At the r²SCAN+rVV10//rev-vdW-DF2 level, an adlayer of atomic O on Si-terminated IrSi(011) (axes b < a < c) (1.57 nm² cell) (remark: not checked against measurements; the surface itself rearranges) shows a mean reaction energy per adsorbate for forming the adlayer from O2(g), at 7.6 nm⁻² of -2.66 eV and a mean reaction energy per adsorbate for forming the adlayer from O2(g), at 10.2 nm⁻² of -2.61 eV.

According to ωB97X-D3(BJ), gaseous Sn(NH2)⁻ (triplet, anion of: amidotin) has a Sn–N distance of 2.152 angstrom.

At the r²SCAN+rVV10 level, the reaction Ta-O + H2 → Ta-H + H-O of one molecule with one Ta-O bond in Ta2O5 glass (at one 1.95 Å bond picked as typical, with the attacked Ta bonded to 6 O, and the leaving O to 2 Ta at an angle of 145° to the bond) (remark: barely checked against measurements; a learned potential made the glass; other bonds change too; probably about 0.2 eV too low, to judge by coupled cluster on molecules; the search is unsure in glasses with a metal; reducing the cations instead may be far more favourable; the attacked bond doesn't fully break; a higher saddle may lie on the way; the search may have missed a lower form) shows a TS energy (relative to the isolated molecule and bare glass) of 1.48 eV and an activation barrier ΔE‡ referenced to the molecule's most stable precursor state at the bond of 0.68 eV.

According to RPBE-D3//r²SCAN+rVV10, W(NtBu)2(NMe2)2 adsorbed on a free sheet of graphene (coverage 0.77 per nm², intact) (remark: not checked against measurements) has an adsorption energy (negative if bound) of -0.83 eV.

At the optB88-vdW//rev-vdW-DF2 level, cyclo[CH(Si)CHCHCHCH](ads) on CoSi(100), Co/Si-terminated (remark: the same calculation in rev-vdW-DF2 missed its lab check) shows a formation energy w.r.t. SiH4(g) + CH4(g) + H2(g) of 4.67 eV.

At the DD-PBE0 on HSE06 geometries level, the complex formed by substitutional C on the O site and substitutional Si on the Hf site in monoclinic hafnium(IV) oxide (space group No. 14) (charge +3, spin 1/2, on the O site with 3 Hf at a mean 2.08 Å, about C1 symmetry, nucleus: O with 1 C at 1.33 Å and 2 Hf at 2.11 to 2.32 Å, 1.33 Å from the atom with the most spin) shows an a_iso(¹⁷O) of -16.5 MHz, a ¹⁷O dipolar hyperfine coupling T (A∥ = a_iso + 2T) of -21.9 MHz, a ¹⁷O CQ of -7.40 MHz and a site spin magnetisation (Voronoi-cell integration) of 0.127 electrons.

According to hybrid DFT (HSE06), V_O near the interface of SiO2 and Si3N4, with SiO2 on top (5.1 Å into the amorphous SiO2 from interface 1, at a site bonded to 2 Si) (remark: one site in one model; a metastable level; includes a wider rearrangement of the stack; not converged with the cell's size; this method missed its lab check; includes rebonding) has a mass-weighted atomic displacement on charge capture or emission, ΔQ (+2/+1) of 7.0 amu^½ Å.

At the RPBE//rev-vdW-DF2 level, the elementary step AlH(CH3)2* + TiF4* → AlH(CH3)2F* + TiF3* on Al-terminated Al3Ti(110) (remark: this method puts whole depositions too far uphill) shows a reaction energy at infinite separation of the adsorbed species of 0.22 eV.